First-principles data

AlGe₁₃C₂ [P1] (distant dopant pair) was studied in r²SCAN, where its density of electronic states g(E) within roughly 0.4 eV on either side of the Fermi level equals 0.139 states/eV per atom and its pair interaction energy (negative = attractive) equals 0.041 eV.
CaAuAs [P31m] was studied in PBEsol, where its density of electronic states g(E) within roughly 0.4 eV on either side of the Fermi level equals 0.140 states/eV per atom.